At the r²SCAN+rVV10 level, tetragonal calcium diazenide (space group I4/mmm) shows a maximum local magnetic moment of 0.25 Bohr magnetons, a spontaneous magnetization of 0.00 T, an absolute value of the spin polarization at EF of 0.0 % and an energy by which FM order is favored over the best competing order of -38 meV per magnetic atom. At the r²SCAN+U level, triclinic F7 Fe4 H1 O1 (space group P1) shows a maximum local magnetic moment of 3.47 Bohr magnetons, a spontaneous magnetization of 0.00 T and an energy by which FM order is favored over the best competing order of -17 meV per magnetic atom. According to r²SCAN+rVV10, YHg2 (space group P6/mmm) has a maximum local magnetic moment of 0.14 Bohr magnetons, a spontaneous magnetization of 0.04 T, an absolute value of the spin polarization at EF of 31 % and an energy by which FM order is favored over the best competing order of 11 meV per magnetic atom. According to r²SCAN+U, rhombohedral Cd1 F6 Li2 Mn1 (space group R3) (remark: the magnetic order is undecided) has a maximum local magnetic moment of 4.24 Bohr magnetons, a spontaneous magnetization of 0.52 T and an energy by which FM order is favored over the best competing order of 0.0 meV per magnetic atom. At the r2SCAN meta-GGA level, LiMnSb (space group P4/nmm) shows a maximum local magnetic moment of 4.24 Bohr magnetons, a spontaneous magnetization of 0.00 T and an energy by which FM order is favored over the best competing order of -294 meV per magnetic atom. According to r²SCAN+rVV10, CaAuSi (space group P63/mmc) has a maximum local magnetic moment of 0.09 Bohr magnetons, a spontaneous magnetization of 0.06 T, an absolute value of the spin polarization at EF of 14 % and an energy by which FM order is favored over the best competing order of 7 meV per magnetic atom. According to HSE06 hybrid DFT, cubic Cl6 Cs2 Cu1 Mo1 (space group Fm-3m) has a maximum local magnetic moment of 2.11 Bohr magnetons, a spontaneous magnetization of 0.00 T and an energy by which FM order is favored over the best competing order of -3 meV per magnetic atom. At the DFT (PBE) level, tetragonal Be1 V2 (space group I4/mmm) shows a maximum local magnetic moment of 0.19 Bohr magnetons, a spontaneous magnetization of 0.00 T, an absolute value of the spin polarization at EF of 0.0 % and an energy by which FM order is favored over the best competing order of -2 meV per magnetic atom. According to r²SCAN+U, orthorhombic Co1 Li2 O3 (space group Cmc21) has a maximum local magnetic moment of 2.91 Bohr magnetons, a spontaneous magnetization of 0.00 T and an energy by which FM order is favored over the best competing order of -196 meV per magnetic atom. According to r²SCANh, Ti2Os (space group P-3m1) has a maximum local magnetic moment of 0.06 Bohr magnetons and a spontaneous magnetization of 0.03 T. At the r2SCAN meta-GGA level, tetragonal Co2 Ge2 La1 (space group I4/mmm) shows a maximum local magnetic moment of 1.15 Bohr magnetons, a spontaneous magnetization of 0.00 T, an absolute value of the spin polarization at EF of 0.0 % and an energy by which FM order is favored over the best competing order of -26 meV per magnetic atom. According to r2SCAN meta-GGA, hexagonal P3 Sc7 (space group P63mc) has a maximum local magnetic moment of 0.15 Bohr magnetons, a spontaneous magnetization of 0.06 T, an absolute value of the spin polarization at EF of 28 % and an energy by which FM order is favored over the best competing order of 15 meV per magnetic atom.